DFT results

At the HSE06 ΔSCF on r²SCAN geometries level, an O atom (neighbours Zn at 1.94 Å (which has 4 O), Zn at 2.05 Å (4 O), In at 2.16 Å (6 O), In at 2.33 Å (6 O)) in amorphous indium zinc oxide with an atomic In:Zn ratio of 2:1 (defect-free quenched configuration #1) (remark: not checked against measurements; a learned potential made the glass) shows an O 1s chemical shift in binding energy, referenced to the average of all O sites in the defect-free film of 0.16 eV. At the RPBE ΔSCF on r²SCAN+rVV10 geometries level, an O atom (in C5MoO5; bonded to C; one of 5 alike) of the adsorbed product of the step Mo(CO)6 → Mo(CO)5* + CO* on clean (111) surface of aluminum (coverage 0.91 × 10¹⁴ cm⁻²) (remark: not checked against measurements; the product may have lower forms) shows a core-level shift (CLS) of O 1s, after addition of the surface's pre-adsorption work function, with respect to O bound to C in the free hexacarbonylmolybdenum(0) molecule of -2.93 eV.